First-principles data

When gaseous IrH(CH2CHCH2)(CH3O)(CO)2 is calculated with ωB97X-D3(BJ), the permanent electric dipole moment (μ) is 2.37 D.

We ran r2SCAN+rVV10 on a cluster of 2 aluminum atoms on the otherwise adsorbate-free (110) face of rutile TiO2 (lowest in energy among the heaped or upright isomers) (remark: the lowest form lies wholly beneath the top layer; depends on the slab's thickness) and found that its min. d(Al–Al), intracluster is 2.77 Å, its min. distance to a surface oxygen atom is 1.82 Å, its net Bader charge of the cluster is 1.83 e, its net spin magnetisation of the cluster by Hirshfeld partitioning is 0.0 μ_B and its E_adh (vs. isolated cluster at its as-adsorbed geometry, positive if bound) is 4.45 eV.

When an ordered monolayer of the amine C10H6F17N (R-NH2 → RNH2*, R = 1H,1H,2H,2H-perfluorodecyl) on clean Ir(111) single-crystal surface (surface density 3.14 molecules per nm², 2 in each cell) is calculated with rev-vdW-DF2, the number of tail bonds in the gauche conformation is 0 per cell, the average number of bonds to the surface is 1 per molecule and the average distance from the adsorbate's N to the surface Ir atoms it is bonded to is 2.18 Å.

We ran ωB97M-V//r2SCAN+rVV10 on the reaction Zr(CH3)* + F* + CH4(g) → Zr(CH3)2* + HF(g) at a top Zr atom (originally bonded to 6 F; already out on the surface, 6.4 Å from its lattice site) on fluorinated monoclinic ZrO2(-111), with 18.0 F per nm² (in a rebuilt form of the surface, 1.33 nm² cell) (remark: not checked against measurements; includes a rearrangement of the surface; the surface has many rebuilt forms, and lower ones may exist; the surface is metastable, as it has a lower form) and found that its reaction energy ΔE for taking up the ligand is 2.70 eV.

When the recoil ejection of O from the surface of rearranged form of amorphous HfO2 with F (kick along the outward normal to the O atom, which has 2 O-Hf bonds to the surface and lies 2.49 Å below the highest atom, 1.19 nm² cell at 0 K, one trajectory after a recoil of 13.32 eV) is calculated with r2SCAN molecular dynamics (remark: a learned potential made the glass), the local moment μ_O (within atomic spheres, t = 4.33 fs) is 0.00 μ_B, the local moment μ_O (within atomic spheres, t = 9.06 fs) is 0.00 μ_B, the local moment μ_O (within atomic spheres, t = 13.57 fs) is 0.49 μ_B, the local moment μ_O (within atomic spheres, t = 20.06 fs) is 0.74 μ_B, the local moment μ_O (within atomic spheres, t = 27.84 fs) is 1.08 μ_B and the local moment μ_O (within atomic spheres, t = 35.35 fs) is 1.23 μ_B.

When a Si atom (bonded to 4 Cl, and to 2 O of the surface) of intact adsorbed SiCl4 on hydroxylated monoclinic ZrO2(-111), with 4.5 bridging OH per nm² (coverage 0.75 per nm²) is calculated with r2SCAN on r2SCAN+rVV10 geometries (remark: partly dissociated, with a bond stretched by over 18%; a bond of the surface opens), the Si Bader charge (ground state) is 2.98 e, the final-state partial charge on Si from Bader analysis, including the charge of the core hole is 2.48 e and the change in adsorbate Bader electron population from the ground state to the core-hole state (overestimates electron transfer) is 0.43.

When the reaction CBr4(g) → CBr3* + Br* (dissociative adsorption) at two atoms of one trimer (bare As and bare As) on (111)B-oriented GaAs with a clean 2×2 surface (in-plane supercell area 1.66 nm²) is calculated with RPBE//r2SCAN+rVV10 (remark: not checked against measurements), the adsorption energy before reaction (negative if bound) is 0.08 eV and the ΔE_rxn from the separated reactants to the product is 0.37 eV.

When Be on Si's site next to Mg on Si's site in 4H-SiC (space group P63mc) (on the hexagonal site of Si and the hexagonal site of Si, net spin 2 μB at charge 0 and 1 μB at charge -1, in a metastable form at charge -1) is calculated with r2SCAN (remark: the spin is unsure; from an extrapolated curve; such barriers missed their lab check, and real ones can be far lower), the hole capture barrier Eb (classical, CCD, initial charge state q = -1) is 0.07 eV.